Simulation summary

## cubic HfPbBa2O6 in Fm-3m, cubic
DFT-PBEsol results
remark: without LO-TO splitting
highest-frequency Γ mode without LO–TO splitting: 761 cm⁻¹